DFT results

According to rev-vdW-DF2, the reaction RuCl4* + AlH3* → AlH3Cl* + RuCl3* on Ru(0001) (remark: this method puts whole depositions too far uphill) has a reaction energy (each species adsorbed separately) of -0.38 eV.
At the rev-vdW-DF2 level, the Langmuir–Hinshelwood step cyclo[C(CHC)CHCHCHCH](a) + O(a) → cyclo[C(CC)CHCHCHCH](a) + OH(a) over Mo(110) (remark: not checked against measurements) shows a reaction energy (each species adsorbed separately) of 0.92 eV.